DFT results

HSE06+D3 run on In7AlSb8 (space group F-43m) finished: theoretical electronic band gap E_g with SOC included = 0.59 eV, density = 5.74 g cm⁻³, E_compound − E_competing phases = 8 meV per atom
r2SCANh run on Ca7BeGe16O40 (space group Cm) finished: theoretical electronic band gap E_g with SOC included = 4.48 eV, density = 5.07 g cm⁻³, E_compound − E_competing phases = 30 meV per atom
hybrid DFT (HSE06) run on Bi8Zn16NbV7O48 (space group P1) finished: theoretical electronic band gap E_g with SOC included = 3.99 eV
r2SCANh run on Sr₁₅CdIn₁₆O₄₀ (space group P1) finished: theoretical electronic band gap E_g with SOC included = 2.09 eV, density = 5.84 g cm⁻³, E_compound − E_competing phases = 58 meV per atom
hybrid DFT (HSE06) run on Ba7SrGe8O24 (space group P1) finished: theoretical electronic band gap E_g with SOC included = 5.45 eV, density = 4.93 g cm⁻³, E_compound − E_competing phases = 29 meV per atom
hybrid DFT (HSE06) run on ordered Sr₀.₉₃₇₅Ca₀.₀₆₂₅SnO₃ (space group I4̄2m) finished: theoretical electronic band gap E_g with SOC included = 3.57 eV, density = 6.35 g cm⁻³, E_compound − E_competing phases = 7 meV per atom
r2SCANh run on PrY₇Ta₂₄N₄₈ (space group Cm) (remark: 4f levels left out) finished: theoretical electronic band gap E_g with SOC included = 1.37 eV
r2SCANh run on NaAg₁₅Cd₈Si₈S₃₂ (space group P1) finished: theoretical electronic band gap E_g with SOC included = 2.22 eV, density = 4.40 g cm⁻³, E_compound − E_competing phases = 3 meV per atom
HSEsol run on ordered AgIn₀.₄₃₇₅Ga₀.₀₆₂₅Al₀.₅Se₂ (space group I4̄) finished: theoretical electronic band gap E_g with SOC included = 1.50 eV, density = 5.46 g cm⁻³, E_compound − E_competing phases = 1 meV per atom
r2SCANh run on MgHg₁₅Cd₁₆O₃₂ (space group C2/m) finished: theoretical electronic band gap E_g with SOC included = 1.86 eV, density = 9.19 g cm⁻³, E_compound − E_competing phases = 39 meV per atom
B3LYP run on ordered Mg₀.₅Hg₀.₄₃₇₅Zn₀.₀₆₂₅O (space group C2/m) finished: theoretical electronic band gap E_g with SOC included = 3.69 eV, density = 7.29 g cm⁻³, E_compound − E_competing phases = 46 meV per atom
r2SCANh run on Ba7BeSn12O32 (space group Cm) finished: theoretical electronic band gap E_g with SOC included = 3.39 eV, density = 5.82 g cm⁻³, E_compound − E_competing phases = 85 meV per atom
hybrid DFT (HSE06) run on Ba₂₄Sc₂₃InO₆₀ (space group Pm) finished: theoretical electronic band gap E_g with SOC included = 4.18 eV
B3LYP run on LuGa₃Al₈P₁₂ (space group P1) finished: theoretical electronic band gap E_g with SOC included = 2.97 eV, density = 3.09 g cm⁻³, E_compound − E_competing phases = 68 meV per atom
hybrid DFT (HSE06) run on Sr8MgMn3Ge8O4S24 (space group I-4) finished: theoretical electronic band gap E_g with SOC included = 3.43 eV
hybrid DFT (HSE06) run on HoBi7Zn16V8O48 (space group P1) (remark: 4f levels left out) finished: theoretical electronic band gap E_g with SOC included = 4.03 eV
r2SCANh run on In₂₄Al₇BN₃₂ (space group P1) finished: theoretical electronic band gap E_g with SOC included = 1.23 eV, density = 6.32 g cm⁻³, E_compound − E_competing phases = 107 meV per atom
HSEsol run on Rb₂₄PbCd₇I₄₀ (space group I4̄m2) finished: theoretical electronic band gap E_g with SOC included = 3.01 eV, density = 4.27 g cm⁻³, E_compound − E_competing phases = 28 meV per atom
r2SCANh run on Zr8PoO8Se7 (space group R3) finished: theoretical electronic band gap E_g with SOC included = 2.29 eV, density = 6.62 g cm⁻³, E_compound − E_competing phases = 88 meV per atom
r2SCANh run on ordered GaSb₀.₀₆₂₅As₀.₆₈₇₅P₀.₂₅ (space group I4̄2m) finished: theoretical electronic band gap E_g with SOC included = 1.53 eV, density = 5.09 g cm⁻³, E_compound − E_competing phases = 16 meV per atom
hybrid DFT (HSE06) run on ordered La₂Ge₀.₁₂₅Si₂.₈₇₅O₉ (space group Cm) finished: theoretical electronic band gap E_g with SOC included = 6.08 eV
r2SCANh run on ordered CuIn₀.₁₂₅Ga₀.₈₇₅O₂ (space group C2/m) finished: theoretical electronic band gap E_g with SOC included = 2.03 eV, density = 6.37 g cm⁻³, E_compound − E_competing phases = 14 meV per atom
hybrid DFT (HSE06) run on ordered Hf₃Ge₀.₈₇₅Si₀.₁₂₅O₈ (space group P4̄2m) finished: theoretical electronic band gap E_g with SOC included = 6.34 eV
hybrid DFT (HSE06) run on Li₆₀Ta₁₁PO₆₀ (space group C2/m) finished: theoretical electronic band gap E_g with SOC included = 5.16 eV
hybrid DFT (HSE06) run on Al72AsO72N23 (space group P3m1) finished: theoretical electronic band gap E_g with SOC included = 3.92 eV
hybrid DFT (HSE06) run on La35LuMo6O72 (space group P1) finished: theoretical electronic band gap E_g with SOC included = 3.68 eV
hybrid DFT (HSE06) run on Ba₈Rh₇SbF₄₀ (space group P1̄) finished: theoretical electronic band gap E_g with SOC included = 2.00 eV
r2SCANh run on Mg₇Zn₄GeO₁₂ (space group P3m1) finished: theoretical electronic band gap E_g with SOC included = 2.41 eV, density = 4.95 g cm⁻³, E_compound − E_competing phases = 166 meV per atom
B3LYP run on La16Bi15ScO48 (space group R3) finished: theoretical electronic band gap E_g with SOC included = 4.35 eV, density = 7.01 g cm⁻³
r2SCANh run on ordered Ag₂CdGe₀.₂₅Si₀.₇₅S₄ (space group I4̄m2) finished: theoretical electronic band gap E_g with SOC included = 1.92 eV, density = 4.59 g cm⁻³, E_compound − E_competing phases = 16 meV per atom
r2SCANh run on ordered AgZn₂Ga₀.₁₂₅Al₀.₈₇₅O₄ (space group I4̄2m) finished: theoretical electronic band gap E_g with SOC included = 1.56 eV, density = 5.75 g cm⁻³, E_compound − E_competing phases = 86 meV per atom
r2SCANh run on ordered Y₂TiSn₀.₇₅Si₀.₂₅O₇ (space group P2/m) finished: theoretical electronic band gap E_g with SOC included = 4.35 eV, density = 5.55 g cm⁻³, E_compound − E_competing phases = 27 meV per atom